Relaxed structures from a DFT study of P on N's site at the threading edge (a-type) dislocation in AlN (P63mc)

They can include metastable forms and reference structures, such as a clean host or a free molecule. Learned potentials proposed many of the starting structures, and made any amorphous part.

The defect in the dipole's cell (Al340N339P, charge +1, net moment 1 μB), relaxed in r2SCAN:
680
Lattice="26.4386 0 -0.0002 1.6211 26.9622 -0.0001 0 0 9.9566" pbc="T T T"
Al 23.571 18.882 0.037
Al 26.389 19.278 0.001
Al 2.905 19.481 0
Al 27.455 22.057 -0.001
Al 25.535 24.573 0.001
P 23.72 21.336 1.697
N 8.991 9.049 1.819
N 23.625 18.952 1.832
N 22.173 0.143 1.904
N 18.893 0.19 1.905
N 25.484 0.249 1.902
N 2.37 0.422 1.9
N 15.578 0.367 1.901
N 5.688 0.595 1.9
N 12.261 0.567 1.9
N 8.975 0.665 1.901
N 20.559 2.813 1.898
N 23.796 2.823 1.898
N 0.633 2.93 1.898
N 17.312 2.898 1.899
N 3.949 3.099 1.899
N 14.012 3.074 1.899
N 7.309 3.302 1.901
N 10.658 3.294 1.902
N 19.004 5.514 1.894
N 22.182 5.475 1.893
N 25.369 5.516 1.894
N 2.158 5.64 1.898
N 15.799 5.633 1.898
N 5.455 5.853 1.905
N 12.515 5.85 1.905
N 8.985 6.239 1.933
N 20.661 8.187 1.884
N 23.723 8.181 1.884
N 17.62 8.282 1.883
N 26.777 8.269 1.884
N 3.341 8.449 1.88
N 14.633 8.461 1.879
N 6.218 8.736 1.855
N 11.763 8.741 1.855
N 22.198 10.886 1.876
N 25.182 10.936 1.877
N 19.22 10.959 1.876
N 1.694 11.104 1.878
N 16.28 11.136 1.876
N 4.599 11.352 1.872
N 13.38 11.37 1.87
N 7.493 11.605 1.857
N 10.487 11.61 1.856
N 20.73 13.625 1.867
N 23.678 13.601 1.869
N 17.814 13.813 1.874
N 26.606 13.757 1.876
N 3.074 13.999 1.879
N 14.906 14.036 1.874
N 5.997 14.219 1.872
N 11.981 14.232 1.869
N 8.99 14.297 1.868
N 22.212 16.267 1.853
N 25.109 16.385 1.867
N 19.329 16.473 1.868
N 1.559 16.647 1.884
N 16.427 16.711 1.875
N 4.492 16.86 1.881
N 13.486 16.888 1.875
N 7.482 16.97 1.876
N 10.494 16.977 1.875
N 20.885 19.107 1.852
N 26.425 19.269 1.891
N 18.023 19.374 1.871
N 2.912 19.493 1.886
N 15.059 19.542 1.878
N 5.929 19.622 1.884
N 12.037 19.643 1.88
N 8.983 19.671 1.882
N 20.06 21.919 1.892
N 27.436 22.028 1.914
N 16.864 22.131 1.891
N 4.213 22.211 1.896
N 7.389 22.31 1.891
N 10.548 22.329 1.889
N 13.703 22.267 1.889
N 22.124 24.428 1.927
N 25.5 24.503 1.925
N 18.745 24.628 1.903
N 2.423 24.714 1.902
N 15.441 24.829 1.897
N 5.716 24.882 1.898
N 8.963 24.97 1.896
N 12.193 24.952 1.896
Al 18.918 2.006 2.477
Al 22.176 1.965 2.478
Al 25.456 2.058 2.477
Al 2.326 2.217 2.478
Al 15.626 2.168 2.478
Al 5.661 2.398 2.478
Al 12.301 2.372 2.477
Al 8.982 2.478 2.477
Al 20.583 4.618 2.478
Al 23.783 4.628 2.478
Al 0.571 4.726 2.479
Al 17.375 4.7 2.478
Al 3.846 4.887 2.482
Al 14.117 4.867 2.481
Al 7.209 5.093 2.5
Al 10.765 5.086 2.5
Al 19.107 7.313 2.48
Al 22.189 7.273 2.48
Al 25.279 7.313 2.481
Al 1.91 7.43 2.484
Al 16.055 7.428 2.482
Al 4.911 7.616 2.485
Al 13.067 7.617 2.484
Al 7.737 7.92 2.491
Al 10.247 7.923 2.491
Al 20.687 9.978 2.479
Al 23.704 9.971 2.48
Al 17.695 10.078 2.478
Al 26.709 10.06 2.481
Al 3.23 10.243 2.479
Al 14.749 10.26 2.476
Al 6.131 10.508 2.474
Al 11.853 10.516 2.473
Al 8.992 10.746 2.471
Al 19.22 12.742 2.475
Al 22.196 12.662 2.477
Al 25.182 12.713 2.479
Al 1.691 12.89 2.479
Al 16.292 12.932 2.474
Al 4.602 13.135 2.478
Al 13.384 13.158 2.474
Al 7.513 13.353 2.478
Al 10.472 13.359 2.476
Al 20.714 15.389 2.473
Al 23.687 15.358 2.477
Al 26.626 15.529 2.48
Al 17.807 15.603 2.473
Al 3.091 15.783 2.482
Al 14.902 15.828 2.474
Al 6.018 15.989 2.48
Al 11.968 16.005 2.476
Al 8.992 16.064 2.478
Al 22.205 18.003 2.474
Al 25.1 18.135 2.487
Al 19.369 18.255 2.466
Al 1.524 18.426 2.488
Al 16.485 18.506 2.474
Al 4.462 18.641 2.483
Al 7.472 18.748 2.479
Al 13.519 18.672 2.475
Al 10.504 18.756 2.476
Al 21.414 20.777 2.525
Al 26.002 20.968 2.526
Al 18.367 21.141 2.466
Al 2.687 21.263 2.474
Al 15.236 21.323 2.471
Al 5.836 21.402 2.477
Al 12.107 21.427 2.473
Al 8.976 21.455 2.475
Al 20.341 23.696 2.476
Al 23.825 23.692 2.514
Al 27.261 23.819 2.478
Al 17.03 23.914 2.473
Al 4.12 23.996 2.477
Al 7.363 24.098 2.476
Al 10.573 24.119 2.475
Al 13.783 24.056 2.473
Al 22.136 26.277 2.477
Al 25.474 26.349 2.47
Al 18.81 26.428 2.477
Al 2.372 26.511 2.477
Al 15.496 26.625 2.475
Al 5.687 26.677 2.477
Al 8.966 26.769 2.476
Al 12.218 26.752 2.475
N 7.705 7.83 4.343
N 10.277 7.829 4.343
N 8.992 10.716 4.328
N 22.2 17.936 4.321
N 19.368 18.224 4.343
N 18.922 2.016 4.39
N 22.178 1.977 4.39
N 25.458 2.085 4.385
N 2.326 2.247 4.387
N 15.627 2.19 4.389
N 5.663 2.424 4.392
N 12.298 2.396 4.392
N 8.982 2.501 4.392
N 20.586 4.626 4.382
N 23.782 4.639 4.382
N 0.567 4.745 4.382
N 17.381 4.71 4.384
N 3.84 4.909 4.387
N 14.123 4.884 4.387
N 7.223 5.124 4.394
N 10.749 5.117 4.394
N 19.114 7.308 4.372
N 22.19 7.272 4.373
N 25.274 7.313 4.373
N 1.895 7.425 4.37
N 16.071 7.416 4.37
N 4.879 7.593 4.363
N 13.1 7.589 4.363
N 20.686 9.968 4.367
N 23.706 9.963 4.368
N 26.713 10.049 4.368
N 17.69 10.061 4.366
N 3.235 10.226 4.366
N 14.744 10.238 4.365
N 6.135 10.481 4.354
N 11.848 10.486 4.353
N 22.196 12.649 4.362
N 19.208 12.722 4.361
N 25.194 12.7 4.364
N 1.704 12.876 4.367
N 16.277 12.909 4.363
N 4.615 13.117 4.364
N 13.37 13.135 4.361
N 7.52 13.334 4.352
N 10.463 13.338 4.351
N 23.696 15.338 4.356
N 20.7 15.361 4.351
N 26.635 15.521 4.365
N 17.792 15.579 4.359
N 3.095 15.773 4.37
N 14.89 15.808 4.364
N 6.023 15.976 4.364
N 11.958 15.99 4.361
N 8.99 16.052 4.361
N 25.073 18.131 4.352
N 1.488 18.433 4.376
N 16.487 18.488 4.366
N 4.449 18.635 4.375
N 7.467 18.744 4.371
N 13.518 18.662 4.368
N 10.501 18.751 4.369
N 21.488 20.756 4.392
N 18.395 21.141 4.383
N 2.659 21.271 4.383
N 15.248 21.325 4.38
N 5.825 21.409 4.382
N 12.11 21.431 4.378
N 8.973 21.461 4.379
N 20.371 23.711 4.399
N 27.264 23.848 4.391
N 17.042 23.93 4.389
N 4.114 24.014 4.39
N 7.36 24.114 4.385
N 10.573 24.133 4.383
N 13.788 24.071 4.385
N 22.155 26.263 4.399
N 18.817 26.448 4.393
N 25.48 26.377 4.38
N 2.372 26.543 4.389
N 15.497 26.648 4.389
N 5.687 26.702 4.389
N 8.966 26.79 4.388
N 12.218 26.772 4.388
N 25.88 21.059 4.463
N 23.897 23.595 4.452
Al 5.445 5.864 4.941
Al 12.528 5.858 4.94
Al 8.988 6.297 4.861
Al 8.991 8.99 4.941
Al 20.893 19.07 4.944
Al 18.888 0.214 4.966
Al 22.176 0.178 4.968
Al 25.501 0.303 4.966
Al 15.572 0.395 4.966
Al 2.381 0.462 4.967
Al 5.694 0.622 4.965
Al 12.258 0.591 4.964
Al 8.976 0.686 4.963
Al 20.558 2.837 4.965
Al 17.31 2.921 4.963
Al 23.799 2.852 4.965
Al 0.639 2.966 4.964
Al 3.953 3.131 4.962
Al 14.011 3.1 4.961
Al 7.312 3.331 4.955
Al 10.658 3.321 4.955
Al 19.008 5.525 4.962
Al 22.182 5.488 4.963
Al 25.367 5.532 4.962
Al 15.808 5.643 4.957
Al 2.151 5.656 4.958
Al 20.661 8.184 4.966
Al 23.722 8.18 4.966
Al 17.622 8.274 4.965
Al 26.775 8.264 4.966
Al 3.337 8.437 4.966
Al 14.639 8.444 4.964
Al 6.223 8.701 4.956
Al 11.759 8.704 4.955
Al 19.21 10.941 4.966
Al 22.196 10.873 4.968
Al 25.189 10.921 4.969
Al 1.706 11.085 4.968
Al 16.268 11.114 4.964
Al 4.614 11.329 4.965
Al 13.367 11.345 4.962
Al 7.507 11.575 4.961
Al 10.476 11.579 4.96
Al 20.716 13.597 4.968
Al 23.683 13.575 4.971
Al 26.621 13.734 4.972
Al 17.795 13.788 4.963
Al 3.093 13.976 4.969
Al 14.888 14.011 4.963
Al 6.015 14.196 4.966
Al 11.967 14.21 4.963
Al 8.991 14.279 4.963
Al 22.197 16.21 4.973
Al 25.114 16.347 4.982
Al 19.312 16.444 4.96
Al 1.57 16.629 4.976
Al 16.413 16.686 4.963
Al 4.505 16.841 4.973
Al 13.475 16.869 4.966
Al 7.488 16.956 4.968
Al 10.492 16.964 4.966
Al 18.036 19.348 4.964
Al 26.378 19.252 5.002
Al 2.901 19.48 4.983
Al 15.062 19.528 4.968
Al 5.928 19.614 4.974
Al 12.038 19.636 4.968
Al 8.984 19.667 4.969
Al 20.103 21.898 4.952
Al 16.875 22.133 4.963
Al 27.485 22.074 4.985
Al 4.219 22.223 4.973
Al 7.392 22.319 4.97
Al 10.551 22.336 4.967
Al 13.706 22.273 4.966
Al 22.098 24.44 4.977
Al 18.741 24.649 4.97
Al 25.582 24.605 4.968
Al 2.448 24.76 4.974
Al 15.44 24.848 4.967
Al 5.725 24.907 4.97
Al 8.968 24.988 4.967
Al 12.193 24.968 4.966
Al 23.562 18.817 5.064
Al 24.345 21.94 5.239
N 6.218 8.737 6.834
N 11.762 8.741 6.833
N 8.991 9.05 6.798
N 13.379 11.37 6.848
N 7.493 11.606 6.835
N 10.487 11.61 6.834
N 20.728 13.621 6.846
N 23.678 13.602 6.848
N 5.997 14.219 6.85
N 11.98 14.232 6.847
N 8.989 14.297 6.846
N 22.206 16.258 6.835
N 19.317 16.454 6.843
N 20.843 19.034 6.806
N 23.578 19.048 6.825
N 22.18 0.146 6.887
N 18.897 0.185 6.882
N 25.5 0.276 6.879
N 2.376 0.43 6.878
N 15.579 0.365 6.88
N 5.69 0.597 6.878
N 12.261 0.567 6.878
N 8.975 0.666 6.879
N 20.559 2.814 6.876
N 23.797 2.827 6.877
N 0.638 2.939 6.876
N 17.313 2.897 6.877
N 3.952 3.102 6.877
N 14.013 3.073 6.878
N 7.31 3.303 6.88
N 10.659 3.294 6.88
N 19.004 5.514 6.872
N 22.182 5.476 6.871
N 25.37 5.518 6.872
N 2.16 5.643 6.876
N 15.799 5.632 6.876
N 12.515 5.849 6.884
N 5.456 5.855 6.884
N 8.985 6.239 6.911
N 20.661 8.187 6.862
N 23.723 8.182 6.862
N 17.62 8.281 6.861
N 26.777 8.27 6.863
N 3.342 8.452 6.858
N 14.632 8.46 6.857
N 22.198 10.886 6.854
N 25.182 10.937 6.856
N 19.219 10.957 6.854
N 1.693 11.107 6.857
N 16.279 11.134 6.854
N 4.599 11.354 6.85
N 17.81 13.806 6.851
N 26.604 13.765 6.856
N 3.073 14.002 6.857
N 14.905 14.035 6.852
N 25.103 16.405 6.854
N 1.557 16.655 6.861
N 16.424 16.709 6.854
N 4.491 16.861 6.859
N 13.484 16.888 6.853
N 7.481 16.969 6.855
N 10.493 16.977 6.853
N 26.413 19.287 6.857
N 18.016 19.369 6.854
N 2.908 19.498 6.868
N 15.054 19.543 6.856
N 5.928 19.622 6.862
N 12.035 19.644 6.858
N 8.982 19.671 6.86
N 20.052 21.914 6.858
N 16.858 22.132 6.865
N 27.507 22.067 6.866
N 4.226 22.215 6.872
N 7.392 22.31 6.869
N 10.549 22.33 6.867
N 13.701 22.268 6.867
N 22.139 24.414 6.888
N 18.751 24.621 6.885
N 25.578 24.597 6.866
N 2.441 24.733 6.882
N 15.442 24.828 6.876
N 5.72 24.885 6.876
N 8.965 24.971 6.874
N 12.193 24.952 6.874
N 24.345 21.937 7.115
Al 8.992 10.746 7.45
Al 22.226 18.007 7.437
Al 25.046 18.19 7.446
Al 26.046 21.031 7.423
Al 18.341 21.138 7.449
Al 15.231 21.323 7.449
Al 23.919 23.765 7.421
Al 18.919 2.004 7.456
Al 22.175 1.968 7.457
Al 25.463 2.073 7.458
Al 2.33 2.223 7.457
Al 15.627 2.167 7.456
Al 5.662 2.4 7.456
Al 12.301 2.372 7.456
Al 8.982 2.479 7.456
Al 20.582 4.619 7.457
Al 23.782 4.63 7.457
Al 0.574 4.732 7.458
Al 17.375 4.7 7.456
Al 3.848 4.889 7.46
Al 14.117 4.867 7.459
Al 7.21 5.094 7.479
Al 10.765 5.086 7.479
Al 19.107 7.313 7.459
Al 22.189 7.274 7.458
Al 25.279 7.315 7.46
Al 1.911 7.433 7.462
Al 16.055 7.428 7.46
Al 4.911 7.618 7.463
Al 13.067 7.616 7.462
Al 7.737 7.921 7.469
Al 10.246 7.923 7.47
Al 20.687 9.978 7.457
Al 23.704 9.972 7.458
Al 17.694 10.077 7.457
Al 26.708 10.062 7.459
Al 3.23 10.245 7.458
Al 14.748 10.259 7.455
Al 6.131 10.509 7.453
Al 11.852 10.516 7.451
Al 19.219 12.74 7.454
Al 22.196 12.662 7.455
Al 25.183 12.716 7.458
Al 1.689 12.895 7.458
Al 16.289 12.929 7.453
Al 4.601 13.136 7.456
Al 13.383 13.157 7.452
Al 7.513 13.353 7.456
Al 10.471 13.359 7.455
Al 20.711 15.385 7.453
Al 23.687 15.362 7.456
Al 26.619 15.544 7.46
Al 17.798 15.592 7.452
Al 3.087 15.787 7.46
Al 14.899 15.827 7.452
Al 6.017 15.989 7.459
Al 11.966 16.005 7.455
Al 8.991 16.064 7.456
Al 19.341 18.22 7.454
Al 1.507 18.436 7.469
Al 16.475 18.504 7.452
Al 4.458 18.642 7.461
Al 7.471 18.747 7.457
Al 13.516 18.672 7.454
Al 10.503 18.756 7.455
Al 21.261 20.667 7.482
Al 2.704 21.273 7.462
Al 5.841 21.403 7.456
Al 12.106 21.427 7.452
Al 8.977 21.455 7.454
Al 20.356 23.69 7.459
Al 27.281 23.844 7.458
Al 17.03 23.914 7.452
Al 4.126 24 7.457
Al 7.365 24.099 7.455
Al 10.574 24.119 7.453
Al 13.783 24.056 7.452
Al 22.142 26.269 7.457
Al 18.813 26.425 7.455
Al 25.501 26.382 7.462
Al 2.38 26.525 7.458
Al 15.497 26.624 7.454
Al 5.69 26.68 7.455
Al 8.967 26.77 7.454
Al 12.219 26.752 7.453
N 1.895 7.425 9.349
N 16.071 7.417 9.348
N 4.879 7.593 9.341
N 13.1 7.589 9.341
N 7.705 7.83 9.321
N 10.277 7.829 9.321
N 20.686 9.968 9.345
N 23.706 9.964 9.346
N 17.69 10.062 9.345
N 26.713 10.05 9.346
N 3.234 10.226 9.345
N 14.744 10.238 9.343
N 6.135 10.481 9.332
N 11.849 10.486 9.332
N 8.992 10.716 9.306
N 19.209 12.724 9.34
N 22.197 12.651 9.34
N 25.193 12.702 9.343
N 1.703 12.878 9.345
N 16.277 12.909 9.342
N 4.615 13.117 9.342
N 13.37 13.135 9.339
N 7.52 13.334 9.33
N 10.463 13.338 9.329
N 23.697 15.343 9.334
N 20.703 15.366 9.332
N 26.633 15.526 9.344
N 17.793 15.579 9.34
N 3.096 15.772 9.348
N 14.89 15.808 9.342
N 6.023 15.976 9.343
N 11.959 15.99 9.339
N 8.99 16.052 9.339
N 22.208 17.954 9.301
N 19.37 18.223 9.334
N 25.076 18.153 9.322
N 16.486 18.488 9.344
N 7.468 18.744 9.349
N 13.518 18.662 9.347
N 10.501 18.751 9.347
N 21.445 20.746 9.282
N 25.982 21.036 9.31
Al 24.246 21.862 9.286
N 23.888 23.71 9.331
N 18.921 2.018 9.367
N 22.178 1.979 9.368
N 25.459 2.083 9.367
N 2.326 2.246 9.367
N 15.627 2.19 9.367
N 5.663 2.424 9.37
N 12.298 2.397 9.37
N 8.982 2.501 9.37
N 20.586 4.627 9.361
N 23.782 4.639 9.361
N 0.568 4.745 9.362
N 17.381 4.711 9.362
N 3.84 4.909 9.365
N 14.123 4.885 9.366
N 7.223 5.124 9.372
N 10.749 5.117 9.373
N 19.114 7.309 9.351
N 22.19 7.273 9.351
N 25.274 7.313 9.351
N 1.493 18.43 9.357
N 4.452 18.635 9.353
N 18.391 21.145 9.362
N 2.665 21.278 9.376
N 15.247 21.326 9.358
N 5.827 21.41 9.362
N 12.11 21.432 9.356
N 8.973 21.461 9.357
N 20.381 23.712 9.379
N 27.249 23.846 9.382
N 17.042 23.931 9.367
N 4.113 24.015 9.369
N 7.36 24.115 9.364
N 10.574 24.133 9.362
N 13.788 24.071 9.363
N 22.148 26.273 9.378
N 18.817 26.449 9.37
N 25.485 26.371 9.381
N 2.371 26.541 9.37
N 15.497 26.648 9.368
N 5.687 26.702 9.368
N 8.966 26.79 9.366
N 12.218 26.772 9.366
Al 8.988 6.297 9.839
Al 18.887 0.216 9.943
Al 22.175 0.178 9.943
Al 25.498 0.295 9.947
Al 15.572 0.396 9.944
Al 2.379 0.459 9.946
Al 5.694 0.622 9.943
Al 12.258 0.591 9.942
Al 8.976 0.686 9.941
Al 20.558 2.837 9.943
Al 17.309 2.922 9.941
Al 23.799 2.852 9.943
Al 0.638 2.964 9.943
Al 3.952 3.13 9.94
Al 14.01 3.1 9.939
Al 7.312 3.331 9.934
Al 10.658 3.321 9.933
Al 19.007 5.525 9.94
Al 22.182 5.488 9.942
Al 25.367 5.532 9.941
Al 15.808 5.644 9.935
Al 2.151 5.656 9.937
Al 5.445 5.864 9.919
Al 12.528 5.858 9.918
Al 20.661 8.184 9.944
Al 23.722 8.18 9.944
Al 17.622 8.274 9.943
Al 26.775 8.265 9.945
Al 3.337 8.437 9.944
Al 14.639 8.444 9.943
Al 6.223 8.701 9.935
Al 11.759 8.704 9.934
Al 8.991 8.99 9.92
Al 19.211 10.943 9.945
Al 22.196 10.874 9.946
Al 25.188 10.922 9.947
Al 1.705 11.086 9.946
Al 16.269 11.115 9.943
Al 4.614 11.329 9.943
Al 13.367 11.345 9.94
Al 7.507 11.575 9.939
Al 10.476 11.579 9.938
Al 20.718 13.601 9.945
Al 23.683 13.58 9.948
Al 26.62 13.738 9.948
Al 17.796 13.788 9.943
Al 3.093 13.976 9.947
Al 14.888 14.011 9.941
Al 6.015 14.196 9.945
Al 11.967 14.21 9.942
Al 8.991 14.279 9.941
Al 22.202 16.225 9.945
Al 19.313 16.444 9.943
Al 25.112 16.364 9.946
Al 16.414 16.686 9.942
Al 13.475 16.869 9.944
Al 7.488 16.956 9.946
Al 10.492 16.964 9.944
Al 20.895 19.078 9.934
Al 18.033 19.35 9.943
Al 15.062 19.528 9.947
Al 12.038 19.636 9.947
Al 8.984 19.667 9.948
Al 20.107 21.901 9.936
Al 16.874 22.134 9.947
Al 7.393 22.319 9.948
Al 10.551 22.336 9.946
Al 13.706 22.273 9.946
Al 22.127 24.444 9.944
Al 18.745 24.649 9.946
Al 15.441 24.849 9.945
Al 5.723 24.907 9.948
Al 8.968 24.988 9.945
Al 12.193 24.969 9.944
Al 1.57 16.63 9.953
Al 4.505 16.841 9.95
Al 5.929 19.615 9.951
Al 4.219 22.224 9.954
Al 2.438 24.754 9.95
